CuRu₆Ta₅(001) slab (Immm, No. 71), film thickness 6.6 Å | PBEsol | surface energy: 2.8 J/m²
PdPbCs₂Cl₆ (Fm-3m, No. 225), Cu_Pd, 1 in every 4 substituted | r2SCAN (remark: doubtful) | substitution energy: -1.3 eV